Simulation summary

[r2SCAN meta-GGA] hexagonal La3IrPt2Zn3 (P-62m): distance between the nearest iridium and zinc atoms = 2.64 angstrom, distance between the nearest platinum and zinc atoms = 2.95 angstrom, distance between the nearest lanthanum and iridium atoms = 3.02 angstrom